Within vdW-DF2, CO<sub>2</sub> adsorbed on the bare (110) facet of Mo (molecular adsorption, coverage 0.89 nm⁻²) (remark: at best metastable, as a reacted form is lower in r2SCAN+rVV10) is found to have a shortest C-Mo bond length between adsorbate and surface of 2.15 angstrom.